First-principles data

- TaN(101̄0) [P6̄2m] with a Fe(110) overlayer: r²SCAN+rVV10 work of separation (WoS) 3.94 J/m2, shortest distance across the interface 2.03 Å, Φ(Fe) − Φ(TaN) 0.45 eV